Relaxed structures from a DFT study of the aqueous oxidation of the Si-Ge bond of Si(GeH3)(OH)2-GeH3 (a cluster model of SiGe) by H2O2; 2 further explicit waters

They can include metastable forms and fragments. Learned potentials proposed many of the starting structures.

The reactants' complex (2 Ge, 14 H, 6 O and 1 Si atoms, singlet), relaxed in B3LYP-D4 in a continuum of water:
23
pbc="F F F"
O 1.333 0.707 -0.337
Si -0.036 0.188 -1.109
O -1.354 0.298 -0.097
Ge -0.295 1.632 -3
Ge 0.122 -2.143 -1.636
O -0.504 -0.284 2.946
O -1.299 -1.221 2.192
O -1.419 2.14 1.854
O 1.907 -0.883 1.828
H 1.63 0.171 0.438
H -1.439 1.12 0.459
H 0.92 1.536 -3.948
H -1.555 1.249 -3.806
H -0.442 3.105 -2.558
H -1.221 -2.712 -2.142
H 1.183 -2.392 -2.729
H 0.538 -2.948 -0.383
H 0.418 -0.488 2.636
H -1.397 -0.763 1.318
H -0.73 2.821 1.806
H -1.025 1.414 2.388
H 1.942 -1.813 1.549
H 2.723 -0.735 2.333

The products' complex (2 Ge, 14 H, 6 O and 1 Si atoms, singlet), relaxed in B3LYP-D4 in a continuum of water:
23
pbc="F F F"
O 1.617 0.593 0.98
Si 0.26 1.166 0.25
O -1.05 1.104 1.244
Ge 0.635 3.438 -0.341
Ge -1.523 0.1 -2.132
O -0.023 0.23 -1.081
O -1.364 -1.386 2.278
O 1.23 -2.052 1.603
O 1.223 -2.266 -1.094
H 1.598 -0.345 1.295
H -1.258 0.215 1.64
H 0.964 4.3 0.897
H -0.61 4.043 -1.021
H 1.814 3.557 -1.328
H -2.059 1.528 -2.307
H -2.501 -0.814 -1.382
H -1.004 -0.518 -3.434
H 0.581 -2.872 -1.495
H -1.977 -1.935 1.765
H 1.841 -2.63 2.084
H -0.469 -1.754 2.088
H 1.268 -2.327 0.65
H 0.806 -1.375 -1.159

An intermediate (2 Ge, 14 H, 6 O and 1 Si atoms, singlet), relaxed in B3LYP-D4 in a continuum of water:
23
pbc="F F F"
O 0.05 -0.852 1.363
Si 0.056 0.744 0.327
O -1.583 0.384 0.074
Ge 1.579 -0.137 -1.312
Ge -0.039 3.095 -0.457
O 0.796 1.524 1.681
O 1.467 0.703 2.734
O -2.459 -2.042 -0.934
O -0.32 -3.15 0.287
H -0.036 -1.783 0.941
H -2.079 1.068 -0.4
H 1.508 0.671 -2.629
H 3.036 -0.026 -0.801
H 1.34 -1.622 -1.671
H -0.7 4.129 0.495
H -0.83 3.217 -1.794
H 1.372 3.661 -0.771
H -1.134 -2.895 -0.223
H 2.405 0.877 2.533
H -3.316 -2.267 -0.54
H -2.228 -1.157 -0.563
H 0.361 -3.312 -0.385
H 0.756 -0.831 2.044
